Hf2Pd3Au in P4mm was studied in r2SCAN, where its states at Fermi level with spin-orbit coupling equals 0.29 per eV per atom.